crystal, case, method, remark, result
β-Si3N4(0001) with 6.0 OH and 6.0 NH per nm², "etch step (*N)SiF3 + HF(g) → *NH + SiF4(g) (HF breaking the last Si-N back bond, with a neighbouring group of the surface as the proton's relay; once the site has reacted with 2 HF), 1.50 nm² cell", r²SCAN+rVV10, "one edge is a state of the slab's back; the surface is metastable, as it has a lower form", "E_HOMO (slab, before reaction, vs. vacuum) -6.47 eV; energy of the lowest unoccupied state of the initial slab, referenced to vacuum -1.86 eV; E_HOMO − E_vac of the slab (after the step, any gaseous product desorbed) -5.89 eV; bottom of the slab's unoccupied states relative to vacuum at the end of the step, with any evolved gas removed -1.25 eV"
"Ge(110), with one H on each top Ge atom", "etch step (*Ge)(*GeH)2GeH → the surface without it + GeH2(g) (GeH2 leaving, with its neighbour's H), 1.36 nm² cell", r²SCAN+rVV10, "for the first to leave a perfect terrace; its k-points omit Γ, so the gap may be too wide", "E_HOMO − E_vac of the slab (after the step, any gaseous product desorbed) -5.05 eV; bottom of the slab's unoccupied states relative to vacuum at the end of the step, with any evolved gas removed -4.39 eV"
"hydroxylated α-Al2O3(1-102), with 4.1 terminal OH and 4.1 bridging OH per nm²", "etch step *Al + *OH + HCl(g) + H2O(g) → *Al-Cl + H2O(g) + H2O(g) (HCl turning OH into H2O, with H2O as the proton's relay), 1.22 nm² cell", r²SCAN+rVV10, the path is probably at a poor site, "E_HOMO − E_vac of the slab (after the step, any gaseous product desorbed) -6.81 eV; bottom of the slab's unoccupied states relative to vacuum at the end of the step, with any evolved gas removed -1.87 eV; change in supercell dipole along the outward surface normal, from the pre-reaction surface to the post-reaction surface free of gaseous products -0.36 e Å"
α-cristobalite SiO2(101) with 4.9 single silanols per nm², "reaction O-H* + BF3 → O-BF2* + HF (first ligand exchange), 1.63 nm² cell", r²SCAN+rVV10, -, "E_HOMO − E_vac of the slab after the reaction step with any gaseous product removed -8.42 eV; position of the reacted slab's lowest empty electronic state relative to E_vac after release of any product gas -1.66 eV; Δμ⊥ per cell after the step vs. the surface before it (positive outward, any gas product removed) -0.10 e Å"
hydroxylated monoclinic ZrO2(-111) surface bearing 4.5 bridging OH per nm², "reaction O-H* + Ti(OiPr)4 → O-Ti(OiPr)3* + iPrOH (first ligand exchange), in-plane supercell area of 1.33 nm²", r²SCAN+rVV10, -, "E_HOMO − E_vac of the slab after the reaction step with any gaseous product removed -6.06 eV; position of the reacted slab's lowest empty electronic state relative to E_vac after release of any product gas -1.93 eV; Δμ⊥ per cell after the step vs. the surface before it (positive outward, any gas product removed) 0.35 e Å"
"Si0.5Ge0.5(100), with OH on each dimer's Si and H on its Ge, on alternate sides of the row", "etch step (*Ge)2(*GeH)Si(OH) + HF(g) → (*Ge)2SiF(OH) + *GeH2 (HF breaking the Si-Ge dimer bond), at the Si that starts bonded to O at 1.66, Ge at 2.39, Ge at 2.39 and Ge at 2.46 Å, whose 2.46 Å bond breaks, 1.22 nm² cell", r²SCAN+rVV10, "its k-points omit Γ, so the gap may be too wide; one random arrangement of the alloy", "E_HOMO (slab, before reaction, vs. vacuum) -4.72 eV; energy of the lowest unoccupied state of the initial slab, referenced to vacuum -3.24 eV"
Cl-covered Si(111), "reaction GeH2(g) + Cl* → GeH2Cl* (insertion in a surface bond) at a surface Si atom, 1.15 nm² cell", r²SCAN+rVV10, "its k-points omit Γ, so the gap may be too wide", pre-reaction HOMO level of the slab relative to E_vac -6.01 eV; E_LUMO of the slab vs. vacuum (before the step) -4.82 eV